Simulation summary

Compound; Space group; Case; experiment; Theory; Remark; Result
NiO; Fm-3m; -0.75% biaxial strain in the (001) plane; unstrained NiO (Fm-3m): ordered moment = 2 μB (for Ni, bulk); TPSS; not the ground state; "electronic density of states near the Fermi level (within about 0.2 eV) 0.287 states/eV per atom; mean Fermi speed 2.563 10⁵ m/s; near-EF spin polarization 18.01 %; largest local spin magnetic moment μ_spin 1.593 μ_B"
ZrTiNb2N4; C2/m; -; -; DFT (PBE); -; electronic density of states near the Fermi level (within about 0.2 eV) 0.345 states/eV per atom
TiSnS₄; C2/m; -; -; DFT (LDA); doubtful; electronic density of states near the Fermi level (within about 0.2 eV) 0.204 states/eV per atom
Sn3SiC2; P3m1; at 3 GPa; -; AM05; -; electronic density of states near the Fermi level (within about 0.2 eV) 0.342 states/eV per atom